Calculated properties

| Compound | Space group | Functional | Formation energy [eV/atom] |
|---|---|---|---|
| Ca2Ag2In3 | C2/m | r²SCAN | -0.39 |